Computed values

We ran DFT (r2SCAN) on YCo2Cu (R3m) and found that its net magnetic moment μ is 0.66 Bohr magnetons per atom.

We ran r2SCAN+rVV10 on In4Te3Se (P2/c) and found that its stiffness coefficient c44 is 20.5 GPa, its stiffness coefficient c55 is 17.9 GPa, its stiffness coefficient c66 is 16.7 GPa, its stiffness coefficient c15 is -2.8 GPa, its stiffness coefficient c25 is 2.6 GPa and its stiffness coefficient c35 is 1.4 GPa.

When Sm2(CN2)NCl (Cmmm) is calculated with r2SCAN shifted to the HSE06 gap, the n (E ∥ a, λ = 589 nm) is 2.24, the n (E ∥ b, λ = 589 nm) is 2.32 and the index of refraction for c-polarized light (589 nm) is 2.19.

When BaPt2Zn3 (P6/mmm) is calculated with DFT (r2SCAN), the n(Ba 5p) per atom summed over filled states is 6.0, the mean energy of the filled barium 5p states measured from the Fermi level is -13.67 eV, the n(Pt 5d) per atom summed over filled states is 9.4, the mean energy of the filled platinum 5d states measured from the Fermi level is -3.17 eV, the n(Zn 3d) per atom summed over filled states is 10 and the mean energy of the filled zinc 3d states measured from the Fermi level is -7.50 eV.

We ran DFT (r2SCAN) on La3Rh7P4 (C2/m) and found that its unscreened Drude plasma frequency ħω_p is 2.33 eV, its lowest bare plasma energy over all polarisations is 2.24 eV, its lowest plasmon frequency is 15.59 eV, its solar absorptance of an opaque sample is 48 %, its visible light transmission (VLT) through a 10 nm film is 25 % and its width of the energy range where the principal components of Re ε differ in sign is 0.00 eV.

We ran DFT (r2SCAN) on Ta4V2Ge3C3 (C2/c) and found that its V/N is 13.4 Å^3/atom.

When SrAu2Zn (R-3m) is calculated with DFT (r2SCAN), the dNN(Au–Zn) is 2.68 Å and the dNN(Sr–Au) is 3.27 Å.

When EuScAs (I4/mmm) is calculated with DFT (r2SCAN), the real permittivity ε′ at 633 nm is 7.5 and the imaginary part of the dielectric function at 633 nm is 7.3.

We ran DFT (r2SCAN) on Cs3La(AsO4)2 (P-3m1) and found that its avg. Bader charge (Cs) is 0.88 e, its avg. Bader charge (La) is 2.27 e, its avg. Bader charge (As) is 2.78 e and its avg. Bader charge (O) is -1.31 e.

We ran r2SCAN+rVV10 shifted to the HSE06 gap on C8H7BrN4 (Pca21) and found that its n (E ∥ a, λ = 589 nm) is 1.90, its n (E ∥ b, λ = 589 nm) is 1.60 and its index of refraction for c-polarized light (589 nm) is 2.11.

When Hf3Zr2As2 (C2/m) is calculated with DFT (r2SCAN), the principal EFG component Vzz at the Zr site is -6.25 ×10²¹ V/m², the η of the EFG at Zr is 0.22, the absolute value of eQV_zz/h at the zirconium nucleus is 26.6 MHz, the position of the highest-frequency peak in the zirconium NQR spectrum is 7.90 MHz, the principal EFG component Vzz at the As site is 4.89 ×10²¹ V/m² and the η of the EFG at As is 0.98.

We ran DFT (r2SCAN) on palladium diarsenide (Pa-3) (remark: metallic, and in good metals electrons carry most of the heat) and found that its carrier thermal conductivity at 300 K according to the Wiedemann–Franz law is 29 W m⁻¹ K⁻¹, its ratio of bulk to shear moduli (K/G) is 1.88, its speed of longitudinal sound waves is 5.19 km/s, its shear wave velocity is 2.90 km/s, its mean sound speed is 3.23 km/s, its Debye temp. is 365 K and its minimum lattice thermal conductivity is 0.88 W m⁻¹ K⁻¹.

We ran r2SCAN+rVV10 on Tl2Sr2US6 (C2/m) and found that its average volume of thallium atoms by Bader partitioning is 31.9 Å³, its average volume of strontium atoms by Bader partitioning is 19.1 Å³, its average volume of uranium atoms by Bader partitioning is 17.4 Å³ and its average volume of sulfur atoms by Bader partitioning is 32.7 Å³.

We ran DFT (r2SCAN) on HfAu5 (C2/m) and found that its volume-normalized absorption cross section of a small nanosphere in water (400–700 nm) is 15 μm²/μm³ and its volume-normalized absorption cross section of a small nanosphere in water (700–1350 nm) is 6.2 μm²/μm³.

We ran r2SCAN+rVV10 on K8BeZr6Cl20 (Fm-3m) and found that its average volume of potassium atoms by Bader partitioning is 21.6 Å³, its average volume of beryllium atoms by Bader partitioning is 13.7 Å³, its average volume of zirconium atoms by Bader partitioning is 14.5 Å³ and its average volume of chlorine atoms by Bader partitioning is 31.9 Å³.

When CaMgSn (P21/m) is calculated with DFT (r2SCAN), the average volume of calcium atoms by Bader partitioning is 15.9 Å³, the average volume of magnesium atoms by Bader partitioning is 8.8 Å³ and the average volume of tin atoms by Bader partitioning is 56.1 Å³.